First-principles data

CCSD(T)//PBE0-D3(BJ) gives the gas-phase reaction TiCl3(NSi2H6) → TiCl3 + NSi2H6 (NSi2H6: disilylamido) (remark: not checked against measurements) a bond dissociation energy at 298 K (as an enthalpy) of 384.4 kJ mol⁻¹.
r2SCAN-D4//PBE0-D3(BJ) predicts that the gas-phase reaction GeH2(OMe2) → GeH2 + Me2O (remark: not checked against measurements) has a bond dissociation energy at 298 K (as an enthalpy) of 76.3 kJ mol⁻¹.
r2SCAN-D4//PBE0-D3(BJ) gives the gas-phase reaction BMe2(NMe2) → BMe(NMe2) + Me (remark: not checked against measurements) a bond dissociation energy at 298 K (as an enthalpy) of 390.5 kJ mol⁻¹.
CCSD(T)//PBE0-D3(BJ) gives the gas-phase reaction SiMe3(NC4H8) → SiMe3 + NC4H8 (NC4H8: pyrrolidino) (remark: not checked against measurements) a bond dissociation energy at 298 K (as an enthalpy) of 396.0 kJ mol⁻¹.
PBE0-D3(BJ) predicts that the gas-phase reaction Ag(hfac)(thf) → Ag(hfac) + THF (hfac: hexafluoroacetylacetonato, thf: tetrahydrofuran) (remark: not checked against measurements) has a bond dissociation energy at 298 K (as an enthalpy) of 75.4 kJ mol⁻¹ and a molar reaction entropy Δ_rS_m at 298 K and 1 bar of 163 J/(mol K).
CCSD(T)//PBE0-D3(BJ) predicts that the gas-phase reaction SiI(NMe2)3 → Si(NMe2)3 + I has a bond dissociation energy at 298 K (as an enthalpy) of 346.2 kJ mol⁻¹.
CCSD(T)//PBE0-D3(BJ) gives the gas-phase reaction PdCl → Pd + Cl (remark: not checked against measurements) a bond dissociation energy at 298 K (as an enthalpy) of 274.8 kJ mol⁻¹.
ωB97M-V//PBE0-D3(BJ) gives the gas-phase reaction HfMe2 → HfMe + Me (remark: not checked against measurements; spin-orbit coupling is treated only roughly) a bond dissociation energy at 298 K (as an enthalpy) of 297.9 kJ mol⁻¹, a reaction free energy at 298 K and 1 bar of 258 kJ mol⁻¹, a reaction free energy at 500 K and 1 bar of 231 kJ mol⁻¹ and a reaction free energy at 700 K and 1 bar of 204 kJ mol⁻¹.
ωB97M-V//PBE0-D3(BJ) predicts that the gas-phase reaction Si(tBu)(NMe2)3 → Si(NMe2)3 + tBu has a bond dissociation energy at 298 K (as an enthalpy) of 342.1 kJ mol⁻¹, a reaction free energy at 298 K and 1 bar of 274 kJ mol⁻¹, a reaction free energy at 500 K and 1 bar of 229 kJ mol⁻¹ and a reaction free energy at 700 K and 1 bar of 185 kJ mol⁻¹.
r2SCAN-D4//PBE0-D3(BJ) gives the gas-phase reaction Nb(OEt)5 → Nb(OEt)4 + OEt (remark: not checked against measurements) a bond dissociation energy at 298 K (as an enthalpy) of 371.7 kJ mol⁻¹.
ωB97M-V//PBE0-D3(BJ) gives the gas-phase reaction Cr(CO)5 → Cr(CO)4 + CO (remark: this method missed its lab check) a bond dissociation energy at 298 K (as an enthalpy) of 151.0 kJ mol⁻¹, a reaction free energy at 298 K and 1 bar of 104 kJ mol⁻¹, a reaction free energy at 500 K and 1 bar of 70 kJ mol⁻¹ and a reaction free energy at 700 K and 1 bar of 37 kJ mol⁻¹.
ωB97M(2)//PBE0-D3(BJ) gives the gas-phase reaction ZnMe(nBu) → ZnMe + nBu (remark: the same calculation in ωB97M-V missed its lab check) a bond dissociation energy at 298 K (as an enthalpy) of 294.3 kJ mol⁻¹.
ωB97M(2)//PBE0-D3(BJ) predicts that the gas-phase reaction GeHI3 → GeHI2 + I has a bond dissociation energy at 298 K (as an enthalpy) of 249.1 kJ mol⁻¹.
ωB97M-V//PBE0-D3(BJ) predicts that the gas-phase reaction GeMe3(Me-amd) → GeMe3 + Me-amd (Me-amd: N,N'-dimethylacetamidinato) (remark: not checked against measurements; unsure, as CCSD(T) disagrees) has a bond dissociation energy at 298 K (as an enthalpy) of 328.5 kJ mol⁻¹, a reaction free energy at 298 K and 1 bar of 271 kJ mol⁻¹, a reaction free energy at 500 K and 1 bar of 230 kJ mol⁻¹ and a reaction free energy at 700 K and 1 bar of 189 kJ mol⁻¹.
r2SCAN-D4//PBE0-D3(BJ) predicts that the gas-phase reaction GaH2Br → GaH2 + Br (remark: not checked against measurements) has a bond dissociation energy at 298 K (as an enthalpy) of 385.9 kJ mol⁻¹.
PBE0-D3(BJ) gives the gas-phase reaction SbH2(OSiMe3) → SbH2 + OSiMe3 (remark: not checked against measurements) a bond dissociation energy at 298 K (as an enthalpy) of 320.9 kJ mol⁻¹ and a molar reaction entropy Δ_rS_m at 298 K and 1 bar of 162 J/(mol K).